Simulation summary

compound, symmetry, case, functional, remark, result
non-crystalline In–Ga–Zn oxide with [In]:[Ga]:[Zn] = 2:1:1, -, O atom (of those within 4 Å) whose 1s level changes most at an O vacancy (charge +2), HSE06 ΔSCF on r²SCAN geometries, "not checked against measurements; a learned potential made the glass; without the cell's charged background, about 0.2 eV higher per unit of positive charge; some sites aren't minima in HSE06; some sites include a lasting rearrangement of the glass", "site-averaged O 1s CLS (34 sites, site BE minus mean O BE in the defect-free film) 0.41 eV; O 1s core-level binding energy shift relative to the O average in the defect-free film (minimum over 34 sites) -1.04 eV; highest of 34 site-resolved oxygen 1s binding-energy shifts, with the oxygen mean in the defect-free film taken as zero 1.16 eV; site-averaged oxygen 1s core-electron binding energy shift (ΔCEBE) for the 4 sites bonded to 2 indium and 1 gallium atoms, relative to the oxygen mean in the defect-free film 0.40 eV; average O 1s binding energy shift of the 4 O atoms coordinated by 2 In, 1 Ga and 1 Zn, with respect to the O average in the defect-free film 0.61 eV"
bare Pt(111), -, "Si atom (in SiH; bonded to H, and to 3 Pt of the surface) of reacted SiH4 (split into SiH (on Pt) and 3 × H (on Pt)), coverage 0.94 per nm²", PBEsol ΔSCF on r²SCAN+rVV10 geometries, not checked against measurements; other products may be lower, Si 2p3/2 BE shift from Si with 4 bonded H neighbors in SiH₄ vapor (WF of the adsorbate-free surface added) -1.48 eV
hydroxylated (101) face of α-cristobalite SiO₂ with 4.9 OH nm⁻² present as single silanols, -, "band of the O-H stretch of OH bonded to Zr (the 3rd highest in wavenumber of 3 such; one mode per cell) at the reacting site before the step Zr-O-H* + HfCl4 → Zr-O-HfCl3* + HCl (earlier: ZrCl4 binds at O-H and loses Cl as HCl, then H2O replaces the grafted group's Cl with OH, releasing HCl (three times)), A_cell = 1.6 nm²", rev-vdW-DF2, such values missed their lab check in r2SCAN+rVV10, harmonic wavenumber 3678 cm-1
amorphous In₂O₃ with an amorphous HfO₂ overlayer, -, Hf atom (bonded to 6 O at 1.94 to 2.22 Å; 2.4 Å from the defect's centre; 0.7 Å into the amorphous HfO2 from the interface) at an O vacancy (charge +2; 1.3 Å into the amorphous In2O3 from the interface) in a stack, HSE06 ΔSCF, atoms' shifts narrowly missed their lab check; one small model of the interface; includes a wider rearrangement of the stack; the frozen core made Hf's shifts 21% too large in test molecules, Hf 4f binding energy shift relative to the average inside the defect-free amorphous HfO₂ -0.22 eV
bixbyite indium oxide, "Ia3̄, #206", "calcium replacing indium (Ca_In), In(C2) site, q = +1, without phonon-carrier scattering", HSE06 (partly with r²SCAN force constants) + T-matrix and Boltzmann transport, the same calculation in r2SCAN missed its lab check on dopants that give free carriers; the defect's scattering is probably a little low, n_defect for a 10% reduction in κ_L at 300 K 6.9e+19 per cm³
baddeleyite-type hafnium oxide, -, "complex formed by tantalum replacing hafnium and lutetium replacing hafnium (Ta_Hf–Lu_Hf), charge -1, spin 1/2, about C1 symmetry, nucleus: O with 3 Hf at 2.11 to 2.27 Å and 1 Ta at 2.20 Å, 2.2 Å from the atom with the most spin", r²SCAN on HSE06 geometries, -, spin-up minus spin-down electron count in the atom's Voronoi cell 0.040 electrons
cubic tungsten, "Pm3̄n, #223", interstitial nickel (Niᵢ) diffusion, r2SCAN meta-GGA, -, "Q_B(Ni, TS) from Bader charge analysis -0.81 e; Ni magnetic moment at the saddle point 0 μB; relaxation volume ΔV_rel at the transition state 15.1 Å^3; closest Ni-W contact in the saddle-point configuration 2.09 Å"
Mo, Im-3m, "cleavage through a sheet of Cu on Mo sites in the (100) plane, 2.52 Cu per nm² or 1 per 4 primitive cells of the plane, neutral cell, cut between atomic planes 1.58 Å apart", r2SCAN meta-GGA, r2SCAN probably overstates the clean faces' magnetism, unrelaxed E_sep (opening δ = 0.25 Å) 0.374 J m⁻²; unrelaxed E_sep (opening δ = 0.45 Å) 1.023 J m⁻²; unrelaxed E_sep (opening δ = 0.65 Å) 1.789 J m⁻²; unrelaxed E_sep (opening δ = 0.9 Å) 2.737 J m⁻²; unrelaxed E_sep (opening δ = 1.4 Å) 4.280 J m⁻²; unrelaxed E_sep (opening δ = 2.2 Å) 5.660 J m⁻²
the gas-phase dissociative ionization e⁻ + Ru(CO)2(tBu-dad) → Ru(CO)2⁺ + tBu-dad + 2 e⁻, -, "tBu-dad: 1,4-di-tert-butyl-1,4-diazabutadiene", ωB97M-V//ωB97X-D3(BJ), not checked against measurements; far from the other functionals; a ground state's spin is unsure, thermochemical onset at 0 K 9.97 eV
amorphous indium-gallium oxide (2:1 In:Ga), -, "O atom (bonded to 2 In and 2 Ga; to 1 In and 2 Ga without the defect; 2.94 Å from the defect) at an O vacancy holding one H (charge +1; as H on metal; the missing O was bonded to 2 In and 2 Ga; nearest metals Ga at 1.8 Å, Ga at 2.6 Å, In at 2.7 Å, Ga at 3.5 Å and Ga at 3.5 Å)", r2SCAN meta-GGA, such values missed their lab check; a learned potential made the glass; includes a lasting rearrangement of the glass, electric quadrupole coupling constant C_Q of the O-17 nucleus -2.17 MHz; quadrupolar asymmetry 0.61
bimolecular oxidative-addition reaction between CoCl₂(g) and CH₃OH(g) producing CoH(CH₃O)Cl₂(g), -, -, transition-state theory with Eckart tunneling on PBE0-D3(BJ)//ωB97X-D3(BJ), "the same calculation in ωB97M-V missed its lab check on rates; needs a change of spin, so may be far slower; may be far slower at low pressure; a path in another spin may be far faster", "log10 reaction rate constant at 100 °C in the infinite-pressure limit (spin-doublet route, k in cm³ molecule⁻¹ s⁻¹) -48.2; log10 reaction rate constant at 200 °C in the infinite-pressure limit (spin-doublet route, k in cm³ molecule⁻¹ s⁻¹) -40.8; log10 reaction rate constant at 300 °C in the infinite-pressure limit (spin-doublet route, k in cm³ molecule⁻¹ s⁻¹) -36.0; log10 reaction rate constant at 400 °C in the infinite-pressure limit (spin-doublet route, k in cm³ molecule⁻¹ s⁻¹) -32.5"
gaseous BMe2Cl, -, name: chlorodimethylborane, G0W0@ωB97X-D3(BJ)//ωB97X-D3(BJ), not checked against measurements, "electron binding energy of occupied level 10, numbered downward from the highest with degenerate levels taken together 22.6 eV; electron binding energy of occupied level 11, numbered downward from the highest with degenerate levels taken together 23.3 eV; electron binding energy of occupied level 12, numbered downward from the highest with degenerate levels taken together 25.4 eV"
reaction Ni(CH2CHCH2)(Cp)* → Ni(cyclo[CCHCHCHCH])(CH2CHCH2)* + H* on Ni-terminated δ-Ni2Si(100) (axes b < a < c) precovered with 5.7 CH3 per nm², -, lateral cell area: 1.05 nm², r²SCAN+rVV10//rev-vdW-DF2, "the same calculation in rev-vdW-DF2 missed its lab check on clean surfaces' barriers; the layer rearranges into a higher form than its reference, and a lower one may exist; the barrier may be too low, as DFT didn't follow the whole path; any barrier to entering the layer is left out", "E_a,app (from the gas-phase reactant) -0.21 eV"
Ge-on-Hf substitutional defect near the amorphous HfO₂/amorphous SiO₂ heterointerface, -, "layer: amorphous HfO₂, distance from interface 2: 0.1 Å, bonded atoms: 7 O", HSE06 hybrid DFT, one site in one model, "M_tot (spin) for charge state +2 0.00 μB; length of the shortest bond formed by the Ge atom, with O, charge state +2 1.720 Å; IAO charge of the Ge atom, charge state +2 1.65 e"
reaction Ir(EtCp)(cod)* + H* → Ir(cod)* + EtCpH* on Ir(100), -, "EtCpH: 1-ethylcyclopentadiene, cod: 1,5-cyclooctadiene", harmonic transition-state theory on r²SCAN+rVV10//rev-vdW-DF2, "the same calculation in rev-vdW-DF2 missed its lab check on barriers; the path may rise further; only an estimate, as no saddle converged", "log10(k_f/s⁻¹) at 200 °C, per site at unit coverages 8.6; log10(k_f/s⁻¹) at 300 °C, per site at unit coverages 9.3; log10(k_f/s⁻¹) at 400 °C, per site at unit coverages 9.8; log10 of the reverse reaction rate per site in s⁻¹ at unit coverages and 300 °C -19.2"
O vacancy in the vicinity of the a-Al₂O₃/a-ZrO₂ interface, -, "a-Al₂O₃ side, 0.1 Å from interface 1, local coordination 2 Al + 1 Zr", HISS, one site in one model; one charge is only metastable; the glass itself may hold the carrier; the same calculation in HSE06 missed its lab check, "E_t − E_v (-1/-2), a-ZrO₂ 5.95 eV"
2H-molybdenum disulfide, "P6₃/mmc, #194", "complex formed by chlorine replacing sulfur and carbon replacing sulfur (Cl_S–C_S), 2H phase, at the experimental lattice parameters, q = +1", r2SCAN meta-GGA, -, average net Bader charge of 3 molybdenum atoms at a distance of 1.8 Å from the defect centre 1.33 e; average net Bader charge of 5 sulfur atoms at a distance of 3.4 Å from the defect centre -0.63 e; average net Bader charge of 6 sulfur atoms at a distance of 3.7 Å from the defect centre -0.61 e
amorphous In-Zn oxide (In:Zn = 1:2), -, "O atom (bonded to 3 In and 1 Zn; 3.86 Å from the defect) at interstitial H (charge -1; as a hydroxyl; nearest metals In at 2.4 Å, Zn at 2.5 Å, Zn at 2.5 Å, In at 2.6 Å and Zn at 3.4 Å)", HSE06 on r²SCAN geometries, "such values missed their lab check; a learned potential made the glass; it may ionize in a larger cell; metals trap two of the electrons, and in HSE06 such forms are almost never as stable as charge +1", electric quadrupole coupling constant C_Q of the O-17 nucleus -1.31 MHz
"SiH₄(ads) → SiH₃(ads) + H(ads) on CoSi₂(111) (Si termination, Co precoverage 5.4 nm⁻²)", -, lateral cell area: 1.12 nm², optB88-vdW//rev-vdW-DF2, not checked against measurements; an adsorbed state may be short-lived; it may split as it lands, Δ_rE for separately adsorbed species -0.66 eV
gas-phase dissociation SeMe(NHtBu)⁻ (in loosely held pieces) → Se(NHtBu) + CH3⁻, -, -, ωB97M-V//ωB97X-D3(BJ), not checked against measurements; the ion is at best metastable, E_diss at 0 K 2.16 eV
wurtzite aluminum nitride, "P6₃mc, #186", "complex formed by zirconium replacing aluminum and gallium replacing aluminum (Zr_Al–Ga_Al), charge 0, spin 1/2, about Cs symmetry, nucleus: Zr with 5 N at 2.06 to 2.72 Å, part of the defect and with the most spin", r²SCAN on HSE06 geometries, not checked against measurements, quadrupole interaction constant eQV_zz/h for zirconium-91 -20.9 MHz
"mono-F diamond(100)-(2×1), one F per dimer atom", -, "etch step (*C)2CF2 + H(g) → (*C)CHF2 + *C• (H• breaking the C-C back bond; once the site has reacted with 1 F2), A = 1.01 nm² per surface cell", r²SCAN+rVV10, -, Bader charge on the reacting H atom in the transition state 0.16 e
3C-silicon carbide, "F4̄3m, #216", "complex formed by a silicon monovacancy and sulfur replacing silicon (V_Si–S_Si), in the lowest-energy configuration along its migration path", r2SCAN meta-GGA, not checked against measurements, "minimum principal component of the elastic dipole tensor, charge state +1, Fermi level at the valence band maximum (positive for expansion) -33.0 eV; middle eigenvalue of the elastic dipole tensor, charge state +1, E_F at the valence band maximum (positive for lattice expansion) -6.0 eV; highest principal component of the elastic dipole tensor, P_max (charge state +1, Fermi level at the valence band maximum, positive for expansion of the host) 1.9 eV"
corundum (alumina), -, "ruthenium interstitial (Ruᵢ), charge 0, spin 1, about S6 symmetry, nucleus: Ru with 2 Al at 2.20 Å and 6 O at 2.22 Å, part of the defect and with the most spin", DD-PBE0 on HSE06 geometries, "transition-metal guests' couplings missed their lab check; the ground state is unsure; the orbital term is left out, and may be large", A_iso(¹⁰¹Ru) 131 MHz; ¹⁰¹Ru anisotropic hyperfine constant b (A∥ = a + 2b) 5.67 MHz
interstitial H in amorphous Sn-Zn oxide (Sn:Zn = 1:1), -, mean over sites, HSE06 hybrid DFT, a learned potential made the glass; not checked against measurements, "smallest single-jump barrier for the proton to move to another O, charge +1 0.69 eV"
Ti_3 on clean Ge(100)-p(2×2) with buckled dimers, -, "putative global minimum, including any reaction with the surface", rev-vdW-DF2, "the same calculation in r2SCAN+rVV10 missed its lab check; an atom lies within the surface; it reacts with the surface, and a lower structure may well be missing", ΔE per atom relative to bulk metal 0.00 eV; E_b/n relative to isolated gas-phase atoms (positive = bound) 5.38 eV
"MgCl₂ on PtSe₂ (antiparallel heterobilayer, AbC BaC stacking)", -, "site letters run upward, cations lowercase and anions uppercase, layers constrained to equal in-plane lattice constants", HSE06 on r²SCAN+rVV10 geometries, not checked against measurements, theoretical band gap 1.90 eV
ZrSSe (Se-Zr-S from the bottom) on ZrS₂ bilayer sliding from AbC AcB to AbC BaC stacking, -, "site letters run upward, cations lowercase and anions uppercase, layers constrained to equal in-plane lattice constants", rev-vdW-DF2, not checked against measurements, "in-plane lattice constant 3.685 Å; Δ(V_vac,top − V_vac,bottom) -134.9 mV; switchable 2D sheet polarization (half the size of the change in dipole per area normal to the plane) 0.597 pC/m"
tin-doped BP (F-43m) with a dopant concentration of 6.7×10²⁰ atoms/cm³ (1.56% of the boron replaced), -, "periodically repeated neutral impurity with -43m point symmetry, at the pure host's r2SCAN lattice constants", r2SCAN meta-GGA, not checked against measurements, mean NN distance d_NN of Sn 2.321 Å; deviation of the tin position from the ideal site 0.00 Å; average first-shell distance around the replaced atom in the undoped lattice 1.964 Å
tetragonal molybdenum disilicide, "I4/mmm, #139", osmium replacing molybdenum (Os_Mo), optB86b-vdW on r²SCAN geometries, not checked against measurements; may not be converged with the cell's size, solution energy of Os relative to bulk Os and bulk Mo 0.87 eV
β-silicon nitride, -, "technetium replacing silicon (Tc_Si), defect charge +1, total spin 1, approximate point group Cs", HSE06 hybrid DFT, -, total nitrogen spin population 0.52 electrons; total silicon spin population 0.09 electrons; total technetium spin population 1.39 electrons
reaction Ru(acac)2(CO)2* → Ru(CH3C(O)CHC(CH2)O)(acac)(CO)2* + H* on Ru(10-15), -, acac: acetylacetonate, RPBE//rev-vdW-DF2, this method puts whole depositions too far uphill, Δ_rE for separately adsorbed species -0.82 eV